Calculated properties

Task: estimate the rSCAN result for Co5Ru4 in I4/mmm (on the lattice of Co5Pt4).
Answer: net magnetic moment 1.4 μB/atom

Q: What does DFT-PBEsol give for CsMnOSe in P4/nmm (remark: not the ground state)?
A: The formation energy is -0.4 eV/atom.

Task: estimate the PBEsol+DMFT result for CuMn2Al3 in P4/mmm.
Answer: largest lasting moment of a d shell in the paramagnet 2.139 μB and largest instantaneous moment of a d shell 2.676 μB

Q: What does DFT (LDA) give for RhCu2Al3 in P-3m1?
A: The volume is 13 Å³/atom.

Q: What does r2SCAN+D3(BJ) give for C3Te2 in Cmce?
A: The volume is 26 Å³/atom.

Task: estimate the optB88-vdW result for Cr3W2 in C2/m.
Answer: density of states within about 0.2 eV of the Fermi level 0.689 states/eV per atom

Task: estimate the DFT-r2SCAN result for NiAlAsSe in R3m.
Answer: density of states within about 0.2 eV of the Fermi level 0.740 states/eV per atom, mean Fermi velocity 3.948 10⁵ m/s, shear modulus (Hill average) 20.10 GPa, Young's modulus (Hill average) 55.51 GPa, elastic constant C11 138.8 GPa and elastic constant C12 67.36 GPa

Q: What does DD-r2SCANH give for C8H6BrN3O2 in P-1 (-1.2% biaxial strain in the (001) plane)?
A: The calculated band gap is 5.3 eV.

Task: estimate the DFT-r2SCAN result for NaAgMnTe2 in Cm (at 1 GPa).
Answer: lattice constant a 7.802 Å, lattice constant b 4.518 Å, lattice constant c 7.574 Å, density 5.486 g/cm³, mean distance to the nearest neighbour 2.836 Å and shortest distance from Mn to its first shell of neighbours 2.728 Å

Task: estimate the rVV10 result for CClN in Pmmn (at 1.5 GPa).
Answer: mean electron effective mass 0.81 m_e

Task: estimate the GFN1-xTB (tight binding) result for GeSiC in I-4m2 (+3% biaxial strain in the (001) plane).
Answer: volume 16 Å³/atom

Task: estimate the DFT-PBEsol result for Hf4CrCN4 in I4mm.
Answer: density of states within about 0.2 eV of the Fermi level 0.294 states/eV per atom, spin polarisation near the Fermi level 7.38 % and largest spin moment on one atom 2.673 μB

Q: What does DFT-PBEsol give for Ti2Fe2Rh2GaAl in P-4m2?
A: The lowest optical phonon at the zone centre (negative if imaginary) is 148.3 cm⁻¹.

Q: What does DFT-PBEsol give for LiTaS3 in Pnma (remark: doubtful: the gap is so narrow that the bands may be inverted)?
A: The hole mass (harmonic mean over directions) is 0.614 m_e.

Q: What does DFT (LDA) give for TiTaNbCo in F-43m (on the lattice of TiTaMoCo)?
A: The net magnetic moment is 0.0 μB/atom.

Q: What does DFT-PBEsol give for Cd4S3Te in C2/c?
A: The density of states within about 0.4 eV of the Fermi level is 0.249 states/eV per atom.